Simulation summary

compound & space group & system & method & remark & A$_{iso}$(⁵¹V) [MHz] & b(⁵¹V) (A$_∥$ = a + 2b) [MHz] \\
\hline
4H-SiC & P6$_3$mc, no. 186 & vanadium incorporated on the silicon sublattice neighboring fluorine incorporated on the carbon sublattice, 4H polytype, charge -1, spin 3/2, on the hexagonal site of Si and the quasi-cubic site of C, about Cs symmetry, nucleus: V with 1 F at 1.97 Å and 3 C at 2.04 to 2.13 Å, part of the defect and with the most spin & HSE & transition-metal guests' couplings missed their lab check; the orbital term is left out, and may be large & -43.7 & 35.5 \\